First-principles data

[HSE06 on r²SCAN geometries] amorphous In-Ga oxide (In:Ga = 1:1), Ga atom (with a share of the trapped electrons; neighbours O at 1.87, 1.89 and 1.89 Å; nearest metal Ga at 2.40 Å; 3.89 Å from the defect) at interstitial H (charge -1; as a hydroxyl; nearest metals Ga at 2.6 Å, In at 2.6 Å, In at 2.6 Å, Ga at 3.1 Å and In at 3.2 Å) (remark: such values missed their lab check; a learned potential made the glass; it may ionize in a larger cell; metals trap two of the electrons, and in HSE06 such forms are almost never as stable as charge +1; includes a lasting rearrangement of the glass): ⁷¹Ga quadrupole coupling constant (C_Q) = -21.0 MHz, η (EFG) = 0.84
[binary-encounter-Bethe (BEB) theory on G0W0 levels//ωB97X-D3(BJ)] gaseous GaMe(dmae), name: (2-dimethylaminoethoxo)(methyl)gallium (remark: not checked against measurements): total electron-impact ionization cross section at 50 eV = 20.8 Å², total electron-impact ionization cross section at 70 eV = 22.1 Å², total electron-impact ionization cross section at 100 eV = 21.7 Å², total electron-impact ionization cross section at 200 eV = 17.6 Å², total electron-impact ionization cross section at 500 eV = 10.7 Å², total electron-impact ionization cross section at 1000 eV = 6.59 Å²
[harmonic transition-state theory on RPBE//rev-vdW-DF2] reaction Si3H8* → SiH3SiH2SiH2* + H* on Si-terminated tetragonal MoSi2(112) precovered with 9.7 CO per nm², 1.24 nm² cell (remark: the surface itself rearranges; the layer rearranges into a lower form than its reference; the layer has a lower arrangement that the search missed; counts from the reactant's rearranged layer; the top may be too high, as its layer is in a higher form than the reactant's; may include a further rebuilding of the surface; the reactant is unbound in this method, so this means little): base-10 logarithm of the forward reaction rate constant in s⁻¹ at 200 °C = -6.3, base-10 logarithm of the forward reaction rate constant in s⁻¹ at 300 °C = -3.0, base-10 logarithm of the forward reaction rate constant in s⁻¹ at 400 °C = -0.7
[RPBE on r²SCAN geometries] reconstruction of clean monoclinic HfO2(001) in which 2 F were then put in place of O at 0.9 per nm², recoil ejection of HfF from the surface, kick along the outward normal to the group HfF as a whole with ligands that it shared with its neighbours, which has 6 Hf-O and 1 F-Hf bonds to the surface and whose Hf lies 1.42 Å below the highest atom, 1.06 nm² cell at 0 K (remark: not checked against measurements): unrelaxed binding energy of HfF (cost of removal as a neutral unit, all atoms fixed) = 20.46 eV
[collision-limit rate theory on PW6B95-D3(BJ)//ωB97X-D3(BJ)] InCl3 + (CH3)3CNH2 → In((CH3)3CNH)Cl2 + HCl (protonolysis, gas phase) (remark: the same calculation in ωB97M-V missed its lab check on rates; no saddle was found, and the real rate may be far lower; the pair may be trapped as a complex): decadic logarithm of an upper limit on the reaction rate constant in cm³ per molecule per second at 100 °C in the high-pressure limit = -22.0, decadic logarithm of an upper limit on the reaction rate constant in cm³ per molecule per second at 200 °C in the high-pressure limit = -19.5, decadic logarithm of an upper limit on the reaction rate constant in cm³ per molecule per second at 300 °C in the high-pressure limit = -17.9, decadic logarithm of an upper limit on the reaction rate constant in cm³ per molecule per second at 400 °C in the high-pressure limit = -16.7
[HSE06-D3//r²SCAN+rVV10] N2O adsorbed on chlorinated rutile TiO2(110) with 2.6 terminal and 2.6 bridging Cl per nm², coverage 0.87 per nm², intact (remark: not checked against measurements; depends on the slab's thickness): Ead (negative values indicate attraction to the surface) = -0.57 eV
[r²SCAN on r²SCAN+rVV10 geometries] GaN(10-10), with one NH2 on each top Ga and one H on each top N, Cl atom (bonded to Hf; one of 2 alike) of intact adsorbed HfCl4, coverage 1.01 per nm²: ground-state Bader charge of Cl = -0.63 e, Q_Bader of Cl (final state, incl. core-hole charge) = 0.09 e, change in adsorbate Bader electron population from the ground state to the core-hole state (overestimates electron transfer) = 0.16
[HSE06] wurtzite AlN (P63mc), Pt on Al's site, charge +1, spin 1, about C3v symmetry, nucleus: Al with 4 N at 1.88 to 1.90 Å, 5.39 Å from the atom with the most spin, mean of 3 alike (remark: the isotropic part lacks core polarization): ²⁷Al isotropic hyperfine coupling constant = -0.34 MHz, b(²⁷Al) = (A∥ − A_iso)/2 = 0.17 MHz
[r²SCAN on r²SCAN+rVV10 geometries] a free-standing (111) film of 6 cation layers cut from monoclinic (P21/c) Hf0.5Zr0.5O2, Hf and Zr in alternate planes, bare, doped with 2 Y for Hf and 1 O vacancy per 49 Å² cell, dopants in the outermost cation layer (remark: not checked against measurements): ΔE_sol (host + bixbyite Y2O3 → doped host + monoclinic HfO2) = -0.296 eV per Y, change in vacuum-level offset upon doping (face nearer the dopants minus far face) = -0.33 eV
[r²SCAN+rVV10] bare (100) face of MgO, N atom (bonded to C and W) of intact adsorbed W(NtBu)2(NMe2)2, coverage 0.57 per nm²: nitrogen–carbon bond length = 1.44 angstrom, nitrogen–tungsten bond length = 1.77 angstrom, height relative to the topmost heavy atom of the surface before adsorption = 4.3 angstrom
[r²SCAN+rVV10] freestanding anatase (I41/amd) TiO2 (101) slab with 6 cation layers, 2×1 cell, bare, doped with 2 Dy for Ti and 1 O vacancy per 39 Å² cell, dopants in the second cation layer (remark: not checked against measurements): mean doping-induced bond-vector change in cation layer 1 from the dopant-side face = 0.42 angstrom, mean doping-induced bond-vector change in cation layer 2 from the dopant-side face = 0.78 angstrom, mean doping-induced bond-vector change in cation layer 3 from the dopant-side face = 0.27 angstrom, mean doping-induced bond-vector change in cation layer 4 from the dopant-side face = 0.07 angstrom, mean doping-induced bond-vector change in cation layer 5 from the dopant-side face = 0.03 angstrom, mean doping-induced bond-vector change in cation layer 6 from the dopant-side face = 0.01 angstrom
[r²SCAN+rVV10] polar Pca2₁ phase of HfO2 with 6.25 cat.% Ba and 6.25 cat.% W, stress-free, one quasi-random Hf28Ba2W2O64 cell: effective coordination number of Ba = 7.0, mean bond length of barium atoms = 2.498 angstrom, effective coordination number of Hf = 6.5, mean bond length of hafnium atoms = 2.130 angstrom, effective coordination number of W = 6.0, mean bond length of tungsten atoms = 1.960 angstrom